Computed values

Q: What does PBEsol on r2SCAN+rVV10 geometries give for a shorted capacitor of polar (Pca21) Hf0.5Zr0.5O2 (001) between W(110) electrodes (8 cation planes thick, ordered alloy, bcc W strained to fit the film, abrupt single-domain model, polarization counted from cubic fluorite, with 1 O removed for each outermost cation at its top interface) (remark: not checked against measurements; such voltages were far off in lab checks, mostly with the wrong sign)?
A: The built-in voltage (top electron barrier minus bottom, at zero displacement field) is -0.67 V.